DFT results

## a-InGaZnO (In:Ga:Zn = 3:1:1), In atom (bonded to 5 O at 2.06 to 2.27 Å), quenched, defect-free, sample ID 3
HSE06 on r2SCAN geometries results
remark: such values missed their lab check, which had only other elements; a learned potential made the glass; the sign means little, as η is near 1
¹¹⁵In quadrupolar coupling constant C_Q: 255 MHz

## amorphous InGaZnO4, In atom (bonded to 6 O; 3.50 Å from the defect) at an O vacancy (charge 0; the missing O was bonded to 2 In and 2 Zn; nearest metals In at 1.7 Å, Zn at 1.8 Å, In at 2.4 Å, Ga at 3.0 Å and Zn at 3.5 Å)
HSE06 on r2SCAN geometries results
remark: such values missed their lab check, which had only other elements; a learned potential made the glass; includes a lasting rearrangement of the glass
¹¹⁵In quadrupolar coupling constant C_Q: 278 MHz

## a-InGaZnO (In:Ga:Zn = 5:1:3), In atom (bonded to 6 O; 3.19 Å from the defect) at interstitial H (charge +1; as a hydroxyl; nearest metals In at 2.3 Å, In at 2.5 Å, In at 2.6 Å, Ga at 2.6 Å and In at 3.2 Å)
HSE06 on r2SCAN geometries results
remark: such values missed their lab check, which had only other elements; a learned potential made the glass
¹¹⁵In quadrupolar coupling constant C_Q: -210 MHz

## a-InGaZnO (In:Ga:Zn = 5:1:6), In atom (bonded to 6 O; to 5 O without the defect; 2.56 Å from the defect) at interstitial H (charge -1; as a hydroxyl; nearest metals Zn at 2.4 Å, Zn at 2.5 Å, In at 2.6 Å, In at 2.6 Å and In at 3.1 Å)
DFT (r2SCAN) results
remark: such values missed their lab check, which had only other elements; a learned potential made the glass; it may ionize in a larger cell; metals trap two of the electrons, and in HSE06 such forms are almost never as stable as charge +1; includes a lasting rearrangement of the glass
¹¹⁵In quadrupolar coupling constant C_Q: 104 MHz
EFG asymmetry parameter η: 0.81

## a-InGaZnO (In:Ga:Zn = 1:1:4), In atom (bonded to 6 O; 2.77 Å from the defect) at interstitial H (charge -1; as a hydroxyl; nearest metals Ga at 2.5 Å, Zn at 2.7 Å, In at 2.8 Å, Ga at 3.4 Å and Zn at 3.6 Å)
HSE06 on r2SCAN geometries results
remark: such values missed their lab check, which had only other elements; a learned potential made the glass; metals trap two of the electrons, and in HSE06 such forms are almost never as stable as charge +1; includes a lasting rearrangement of the glass
¹¹⁵In quadrupolar coupling constant C_Q: -221 MHz

## amorphous In-Zn oxide (In:Zn = 2:1), In atom (bonded to 6 O at 2.09 to 2.39 Å), defect-free, quenched sample 1
LAK on r2SCAN geometries results
remark: such values missed their lab check, which had only other elements; a learned potential made the glass
¹¹⁵In quadrupolar coupling constant C_Q: 258 MHz

## amorphous In-Ga-Zn oxide (In:Ga:Zn = 2:1:1), In atom (bonded to 6 O at 2.10 to 2.55 Å), defect-free, quenched sample 5
r2SCAN with semicore states results
remark: such values missed their lab check, which had only other elements; a learned potential made the glass
¹¹⁵In quadrupolar coupling constant C_Q: -110 MHz

## a-InGaZnO (In:Ga:Zn = 3:1:2), In atom (bonded to 6 O; 3.12 Å from the defect) at interstitial H (charge +1; as a hydroxyl; nearest metals Zn at 2.3 Å, Ga at 2.4 Å, Zn at 2.7 Å, In at 2.8 Å and Ga at 2.9 Å)
HSE06 on r2SCAN geometries results
remark: such values missed their lab check, which had only other elements; a learned potential made the glass
¹¹⁵In quadrupolar coupling constant C_Q: -297 MHz

## amorphous In$_{2}$O$_{3}$ (a-In$_{2}$O$_{3}$), In atom (bonded to 6 O; 3.48 Å from the defect) at an O vacancy holding one H (charge +1; as H on metal; the missing O was bonded to 3 In; nearest metals In at 2.1 Å, In at 2.3 Å, In at 3.1 Å, In at 3.7 Å and In at 3.9 Å)
HSE06 on r2SCAN geometries results
remark: such values missed their lab check, which had only other elements; a learned potential made the glass; includes a lasting rearrangement of the glass
¹¹⁵In quadrupolar coupling constant C_Q: -159 MHz

## amorphous In-Zn oxide (In:Zn = 1:1), In atom (bonded to 5 O; to 6 O without the defect; 2.60 Å from the defect) at an O vacancy (charge +2; the missing O was bonded to 3 In and 1 Zn; nearest metals In at 2.1 Å, Zn at 2.5 Å, In at 2.6 Å, In at 2.6 Å and In at 3.5 Å)
LAK on r2SCAN geometries results
remark: such values missed their lab check, which had only other elements; a learned potential made the glass; includes a lasting rearrangement of the glass
¹¹⁵In quadrupolar coupling constant C_Q: -205 MHz

## a-InGaZnO (In:Ga:Zn = 4:1:1), In atom (with a share of the trapped electrons; neighbours O at 2.09, 2.18, 2.25 and 2.35 Å; nearest metal In at 2.94 Å; 1.82 Å from the defect) at an O vacancy (charge 0; the missing O was bonded to 2 In and 1 Ga; nearest metals In at 1.6 Å, In at 1.8 Å, Ga at 2.8 Å, In at 3.2 Å and In at 3.9 Å)
LAK on r2SCAN geometries results
remark: such values missed their lab check, which had only other elements; a learned potential made the glass; includes a lasting rearrangement of the glass
¹¹⁵In quadrupolar coupling constant C_Q: -296 MHz
EFG asymmetry parameter η: 0.22

## non-crystalline In-Zn oxide of metal composition In:Zn = 1:2, In atom (bonded to 5 O; to 6 O without the defect; 2.37 Å from the defect) at an O vacancy (charge 0; the missing O was bonded to 2 In and 2 Zn; nearest metals In at 2.0 Å, Zn at 2.0 Å, Zn at 2.1 Å, In at 2.4 Å and Zn at 3.4 Å)
LAK on r2SCAN geometries results
remark: such values missed their lab check, which had only other elements; a learned potential made the glass; it may ionize in a larger cell
¹¹⁵In quadrupolar coupling constant C_Q: -267 MHz

## a-InGaZnO (In:Ga:Zn = 10:1:1), In atom (with a share of the trapped electrons; neighbours O at 2.10, 2.15 and 2.15 Å; nearest metal In at 2.74 Å; 2.76 Å from the defect) at interstitial H (charge -1; as a hydroxyl; nearest metals In at 2.6 Å, Zn at 2.6 Å, In at 2.7 Å, In at 2.8 Å and Zn at 2.9 Å)
DFT (r2SCAN) results
remark: such values missed their lab check, which had only other elements; a learned potential made the glass; it may ionize in a larger cell; metals trap two of the electrons, and in HSE06 such forms are almost never as stable as charge +1
¹¹⁵In quadrupolar coupling constant C_Q: 273 MHz
EFG asymmetry parameter η: 0.64

## non-crystalline In-Zn oxide of metal composition In:Zn = 1:3, In atom (bonded to 6 O at 2.16 to 2.23 Å), quenched, defect-free, sample ID 2
LAK on r2SCAN geometries results
remark: such values missed their lab check, which had only other elements; a learned potential made the glass
¹¹⁵In quadrupolar coupling constant C_Q: -112 MHz

## amorphous In-Ga-Zn oxide (In:Ga:Zn = 4:2:3), In atom (bonded to 6 O; 3.63 Å from the defect) at interstitial H (charge -1; as H on metal; nearest metals Ga at 1.8 Å, In at 1.8 Å, Zn at 2.5 Å, In at 2.8 Å and Ga at 2.8 Å)
DFT (r2SCAN) results
remark: such values missed their lab check, which had only other elements; a learned potential made the glass; usually not the lowest form at this charge
¹¹⁵In quadrupolar coupling constant C_Q: -105 MHz
EFG asymmetry parameter η: 0.73

## a-InGaZnO (In:Ga:Zn = 2:2:1), In atom (bonded to 6 O at 2.06 to 2.39 Å), quenched, defect-free, sample ID 4
DFT (r2SCAN) results
remark: such values missed their lab check, which had only other elements; a learned potential made the glass
¹¹⁵In quadrupolar coupling constant C_Q: 275 MHz
EFG asymmetry parameter η: 0.80

## amorphous In-Ga-Zn oxide (In:Ga:Zn = 3:2:1), In atom (bonded to 5 O; 3.81 Å from the defect) at an O vacancy holding one H (charge -1; as H on metal; the missing O was bonded to 3 In and 1 Ga; nearest metals Ga at 2.0 Å, In at 2.3 Å, In at 2.3 Å, In at 2.8 Å and Zn at 3.5 Å)
LAK on r2SCAN geometries results
remark: such values missed their lab check, which had only other elements; a learned potential made the glass; it may ionize in a larger cell; metals trap two of the electrons, and in HSE06 such forms are almost never as stable as charge +1; includes a lasting rearrangement of the glass
¹¹⁵In quadrupolar coupling constant C_Q: -222 MHz

## non-crystalline In-Ga oxide of metal composition In:Ga = 1:2, In atom (bonded to 6 O; 2.82 Å from the defect) at interstitial H (charge -1; as a hydroxyl; nearest metals In at 2.6 Å, In at 2.8 Å, Ga at 2.9 Å, Ga at 3.0 Å and Ga at 3.4 Å)
HSE06 on r2SCAN geometries results
remark: such values missed their lab check, which had only other elements; a learned potential made the glass; metals trap two of the electrons, and in HSE06 such forms are almost never as stable as charge +1
¹¹⁵In quadrupolar coupling constant C_Q: 177 MHz

## a-InGaZnO (In:Ga:Zn = 2:1:2), In atom (bonded to 6 O at 2.09 to 2.31 Å), quenched, defect-free, sample ID 1
r2SCAN with semicore states results
remark: such values missed their lab check, which had only other elements; a learned potential made the glass
¹¹⁵In quadrupolar coupling constant C_Q: 181 MHz

## a-InGaZnO (In:Ga:Zn = 1:2:1), In atom (bonded to 5 O; to 6 O without the defect; 3.88 Å from the defect) at an O vacancy holding one H (charge +1; as H on metal; the missing O was bonded to 3 Ga; nearest metals Ga at 1.7 Å, Ga at 2.7 Å, Zn at 3.2 Å, Ga at 3.3 Å and Zn at 3.5 Å)
HSE06 on r2SCAN geometries results
remark: such values missed their lab check, which had only other elements; a learned potential made the glass
¹¹⁵In quadrupolar coupling constant C_Q: 191 MHz

## non-crystalline In-Ga oxide of metal composition In:Ga = 1:1, In atom (bonded to 4 O; to 6 O without the defect; 2.63 Å from the defect) at an O vacancy (charge 0; the missing O was bonded to 1 In and 2 Ga; nearest metals Ga at 1.4 Å, Ga at 1.6 Å, In at 2.6 Å, In at 3.8 Å and In at 3.9 Å)
DFT (r2SCAN) results
remark: such values missed their lab check, which had only other elements; a learned potential made the glass
¹¹⁵In quadrupolar coupling constant C_Q: -429 MHz
EFG asymmetry parameter η: 0.37